Calculated properties

At the LDA level, CrB-type ScSi shows a N(E) within ~0.2 eV of E$_{F}$ of 0.521 states/eV per atom and a mean magnitude of the group velocity on the Fermi surface of 4.266 10⁵ m/s.

According to HSE06, W$_{2}$VC$_{2}$Si in Cm, monoclinic has a N(E) within ~0.2 eV of E$_{F}$ of 0.420 states/eV per atom.

According to r2SCAN, C54 TiGe$_{2}$ (uniaxial strain ε = -1.5% along [001]) has a N(E) within ~0.2 eV of E$_{F}$ of 0.319 states/eV per atom, a strain energy E$_{s}$ of 3.371 meV per atom and a uniaxial tensile stress (negative in compression) of -4.840 GPa.

At the HSE06 level, the Ag-Cu-In compound Ag$_{2}$CuIn in F-43m, cubic shows a N(E) within ~0.2 eV of E$_{F}$ of 0.224 states/eV per atom and a mean magnitude of the group velocity on the Fermi surface of 15.65 10⁵ m/s.

According to r2SCAN, Ga$_{2}$Al$_{2}$N$_{3}$Sb in Cmm2, orthorhombic has a N(E) within ~0.2 eV of E$_{F}$ of 0.280 states/eV per atom.

At the HSE06 level, titanium tin telluride (TiSnTe$_{4}$) in P3m1, trigonal shows a N(E) within ~0.2 eV of E$_{F}$ of 0.237 states/eV per atom.

According to OFR2, Zr2HfC2N in P-3m1 has a N(E) within ~0.2 eV of E$_{F}$ of 0.176 states/eV per atom.

At the HSE06 level, CdCo3Al2 in P4/mmm shows a N(E) within ~0.2 eV of E$_{F}$ of 0.221 states/eV per atom.